{"formula": "interstitial N at the coincidence interface of Si-terminated CoSi2(111) with β-Si3N4(0001)", "case": "one solute atom per 0.49 nm², with Si3N4 strained -1.2% and -1.2% to fit a 4:1 surface-cell match at 0° rotation", "xc": "PBEsol", "remark": "not checked against measurements; an idealized interface, with no sites tried inside the Si3N4", "minimum segregation energy over all sites, referenced to an interstitial site in bulk CoSi2 (negative = attractive) [eV]": -1.67}
{"formula": "interstitial H at the Σ3 (112)[1-10] symmetric tilt grain boundary in fluorite CoSi2", "case": "one solute atom per 1.04 nm²", "xc": "PBEsol", "remark": "not checked against measurements", "minimum segregation energy over all sites, referenced to an interstitial site in bulk CoSi2 (negative = attractive) [eV]": -0.44}